First-principles data

compound  symmetry  case  theory  remark  surface energy [J/m²]
SSb₂Y₃(101̄0) surface  P3̄m1  14.4 Å film  HSE03  doubtful: it includes the strain energy of another functional's geometry  1.3
MoCu  P4/mmm  (101) surface, 8.7 Å film  HSE06  doubtful: it includes the strain energy of another functional's geometry  2.1
Ag₃Au₄(010) surface  Immm  10.2 Å film  HSE06  doubtful: it includes the strain energy of another functional's geometry  0.9
Au2In2SnBi  R3m  (11-20) surface, 9.3 Å film  r²SCAN  -  0.6